atomic H adsorbed on bare amorphous HfO2, coverage 0.84 per nm²; r2SCAN+rVV10 (remark: one small patch, and a learned potential made the glass); shortest adsorbate–surface H–O distance: 0.96 angstrom
sinoite (disilicon dinitride oxide), H_i defect, spin state with total moment 0 μB for defect charge +1 and 1 μB for defect charge 0; DD-r2SCAN + one-dimensional multiphonon theory with HSE06 coupling (remark: a lower electronic state was found; one charge is never the lowest (negative U); the carrier changes its orbital on the way; one vibration describes it poorly; from an extrapolated curve; other routes probably dominate; such values missed their lab check badly, and real capture can be far faster); electron capture cross section by direct multiphonon emission at 300 K for the defect in charge state +1: 1.1e-14 cm²
gaseous XeF2⁻, doublet, anion of: xenon difluoride; ωB97X-D3(BJ); harmonic vibrational wavenumber (mode 1 of 4, in increasing order): 74 cm⁻¹; harmonic vibrational wavenumber (mode 2 of 4, in increasing order): 76 cm⁻¹; harmonic vibrational wavenumber (mode 3 of 4, in increasing order): 265 cm⁻¹; harmonic vibrational wavenumber (mode 4 of 4, in increasing order): 267 cm⁻¹
acid ionization [MoF(OH)3(H2O)2](aq) ⇌ H⁺(aq) + [MoF(OH)4(H2O)]⁻(aq); PBE0-D3(BJ)/SMD//B3LYP-D4 with 12 explicit outer waters (remark: the same calculation in ωB97M-V/SMD missed its lab check; the method's mean absolute error on like measurements is 2.2 log units); pK_a at 25 °C: 5.5
Sn in place of Ti at the 180° domain wall on (100) in tetragonal BaTiO3, with a and b clamped to SrTiO3, charge 0, defect at (0.5, 0.5, 0.5) of the non-polar parent's cell, one defect per 65 Å² of wall, wall moving held flat; HSE06 on r2SCAN+rVV10 geometries (remark: not checked against measurements; the defect partly reverses its neighbours; may not be converged with the cell's length); energy barrier for the domain wall to step through the defect in the easier direction: 0.213 eV; ΔE‡ of the domain-wall step through the defect, harder direction: 0.213 eV; overall energy barrier for the domain wall to pass the defect, easier direction: 0.447 eV; ΔE_barrier for the DW to pass the defect, overall, harder direction: 0.448 eV
dipolar dissociation (DD) channel e⁻ + GaCl(OH) → Cl⁻ + [Ga(OH)]⁺ + e⁻ (gas phase); PBE0-D3(BJ)//ωB97X-D3(BJ) (remark: not checked against measurements); 0 K thermochemical limit for the reaction: 8.20 eV
SiO2 (amorphous, F coverage 4.1 nm⁻²), etch step (*O)SiF3 + ClF3(g) → *OClF2 + SiF4(g) (ClF3 breaking the last Si-O back bond; once the site has reacted with 1 HF), at the Si atom initially coordinated to three F at 1.56, 1.57 and 1.57 Å and one O at 1.61 Å, breaking the 1.61 Å bond, 1.45 nm² supercell; RPBE//r2SCAN+rVV10 (remark: not checked against measurements; one patch of a glass that a learned potential made; one site of one small amorphous model; the surface is metastable, as it has a lower form); initial-state adsorption energy Ead (negative for binding): 0.26 eV; ΔEr for the most favorable site identified (isolated reactants → isolated products): -0.56 eV
zincblende Al0.83Sc0.17N with 4.17% In cation substitution, no applied stress, one SQS realization with cell contents Al38Sc8In2N48; r2SCAN meta-GGA (remark: not checked against measurements); ΔE vs. wurtzite (B4): 69.1 meV per formula unit
hydroxylated (0001) surface of α-Al2O3 with a bridging OH density of 15.3 nm⁻², Hf atom (in C3H8HfN; bonded to N, and to 3 O of the surface) of the adsorbed product of the step O-H* + (O)2Hf(NEtMe)2* → (O)3Hf(NEtMe)* + HNEtMe (earlier: Hf(NEtMe)4 binds at O-H and loses NEtMe as HNEtMe, then the grafted group loses NEtMe as HNEtMe to another O-H), θ = 0.73 nm⁻²; r2SCAN on r2SCAN+rVV10 geometries (remark: the product may have lower forms); ground-state q_Bader(Hf): 2.50 e; Hf Bader charge (core-hole state, incl. hole charge): 2.62 e; Bader electron gain ΔN of the adsorbate in response to core ionization (overestimates the transferred charge): 0.57
isolated slab with 5 metal-atom layers built from bulk non-polar Pbcn ZrO2 in the (111) orientation, indexed with a = 5.0 Å, b = 5.6 Å, c = 5.2 Å, no adsorbates; r2SCAN+rVV10 (remark: not checked against measurements; the Pbcn crystal isn't quite a minimum; it may have no barrier to the lower form; only metastable; the k-mesh can miss a band edge); VBM depth below the mean vacuum level of the two faces: 7.05 eV; E_vac − E_CBM averaged over both faces: 2.59 eV; calculated band gap (counting any surface states): 4.47 eV
abstraction ZnCl2(g) + SiCl3(g) → ZnCl(g) + SiCl4(g); transition-state theory with Eckart tunneling on r2SCAN-D4//ωB97X-D3(BJ); decadic logarithm of the reaction rate constant in cm³ per molecule per second at 100 °C in the high-pressure limit: -15.1; decadic logarithm of the reaction rate constant in cm³ per molecule per second at 200 °C in the high-pressure limit: -14.8; decadic logarithm of the reaction rate constant in cm³ per molecule per second at 300 °C in the high-pressure limit: -14.6; decadic logarithm of the reaction rate constant in cm³ per molecule per second at 400 °C in the high-pressure limit: -14.5
C2H6 on Co/Si-terminated CoSi(100); detailed balance with unit sticking on rev-vdW-DF2 (remark: this method missed its lab check on binding energies); log₁₀ of the desorption rate coefficient in s⁻¹ at 200 °C: 11.1; log₁₀ of the desorption rate coefficient in s⁻¹ at 300 °C: 11.7; log₁₀ of the desorption rate coefficient in s⁻¹ at 400 °C: 12.0
low-density non-crystalline InGaZnO4 (mass density 4.75 g/cm³), In atom (neighbours O at 2.05, 2.12, 2.13 and 2.42 Å; nearest metal Zn at 2.83 Å; 2.08 Å from the defect) with the most spin in its sphere at an O vacancy (charge +1; the missing O was bonded to 1 In, 1 Ga and 1 Zn; nearest metals Zn at 1.9 Å, In at 2.1 Å, Ga at 2.1 Å, Ga at 3.1 Å and Zn at 3.7 Å); LAK on r2SCAN geometries (remark: a learned potential made the glass; this form is never the stable one in HSE06); s-channel spin population in the atom's projector augmented-wave sphere: 0.159 electrons; p-projected spin density integrated over the atomic PAW sphere: 0.100 electrons; net spin of d character in the atom's projector augmented-wave sphere: -0.003 electrons
β-Si3N4 (P63/m), Ga on Si's site, net spin 1 μB at charge 0 and 0 μB at charge -1; r2SCAN meta-GGA; mass-weighted lattice relaxation ΔQ between the 0 and -1 charge states: 0.87 amu^½ Å; maximum ionic displacement between the 0 and -1 charge states: 0.07 angstrom
In-Ga-Zn oxide (amorphous, 1:1:2 metal atomic ratio), In atom (with a share of the trapped electrons; neighbours O at 2.14, 2.14 and 2.29 Å; nearest metal Zn at 2.63 Å; 3.89 Å from the defect) at interstitial H (charge -1; as a hydroxyl; nearest metals Zn at 2.3 Å, Zn at 2.4 Å, In at 2.5 Å, Zn at 2.8 Å and Zn at 3.1 Å); HSE06 ΔSCF on r2SCAN geometries (remark: not checked against measurements; a learned potential made the glass; metals trap two of the electrons, and in HSE06 such forms are almost never as stable as charge +1; without the cell's charged background, about 0.2 eV higher per unit of positive charge); ΔEB(In 3d) with respect to the pristine-film In average: -0.26 eV
a free-standing (010) film of 7 cation layers cut from polar orthorhombic (Pca21) Hf0.5Zr0.5O2, polar axis c, Hf and Zr in alternate planes, bare; r2SCAN on r2SCAN+rVV10 geometries (remark: not checked against measurements); E_surf (mean of both faces): 2.04 J/m2; relative energy ΔE referenced to monoclinic P21/c bulk: 537.2 meV per cation; energy of the parent bulk crystal relative to the bulk monoclinic (P21/c) phase: 54.6 meV per cation; size of the vacuum-level shift from one face to the other: 0.08 eV